Computed values

Within PBEsol, the scandium telluride Sc4Te3 (R-3m) (remark: doubtful: the result may have an error that comes from the set-up or the analysis) is found to have an average first-shell bond length around the Sc site of 2.886 Å.
ordered ScGa0.5Al0.5O3 (Cm) was studied in PBEsol, where its average first-shell bond length around the Sc site equals 2.068 Å.
ordered Sc2Se1.5Te1.5 (Cm) was studied in PBE+D3(BJ), where its average first-shell bond length around the Sc site equals 2.819 Å.
Sc2SeTe2 (Cm) was studied in PBE+D3(BJ), where its average first-shell bond length around the Sc site equals 2.823 Å.
Within r2SCAN, Sc4GeO8 (C2/m) is found to have an average first-shell bond length around the Sc site of 2.098 Å.
Sc4AsN3 (Cm) was studied in r2SCAN, where its average first-shell bond length around the Sc site equals 2.204 Å.
Within PBEsol, the gallium scandium oxide GaScO3 (Cm) (remark: doubtful: the result may have an error that comes from the set-up or the analysis) is found to have an average first-shell bond length around the Sc site of 2.075 Å.
ordered Sc2Se0.5Te2.5 (Cm) was studied in rVV10, where its average first-shell bond length around the Sc site equals 2.916 Å.